[r²SCAN-L] Pd5 Si1 Sn1 in P4/mmm, Ge atom occupying a Si lattice site (Ge_Si), on 1 of 4 sublattice sites (remark: doubtful: it includes the strain energy of another functional's geometry): substitution energy E_sub = 0.5 eV
[MACE-MPA-0 (machine-learned potential)] Al3 Hf12 Sn1 in P4/mmm, neutral Hf monovacancy (V_Hf) (site 1 of 5), 32-atom supercell, referenced to the pure elements: formation energy E_f = 2.2 eV
[DFT-PBEsol] YNi2Ga, (11-20) film, about 12 Å thick (on the ordered crystal's own axes), with Sn for the outermost Ga: calculated VBM–CBM gap = 0.0 eV
[WC] Co4 Fe1, (0001)-oriented film, ≈8-Å-thick layer, film plane {111} in the underlying cubic frame, outermost Co exchanged for Mn: net magnetization = 2.3 μB/atom